First-principles data

Task: estimate the HSE06 result for a gallium dangling bond bonded to three N with Ge substituted for the gallium atom, near the interface of SiO2 on the polar faces of Al0.25Ga0.75N (in the Al0.25Ga0.75N layer, 0.5 Å from its metal-polar (0001) boundary with SiO2 (interface 1)) (remark: one site in one model; one charge is only metastable; the carrier is trapped on other atoms nearby; this method missed its lab check).
Answer: ε(-1/-2) − E_VBM, Al0.25Ga0.75N 4.15 eV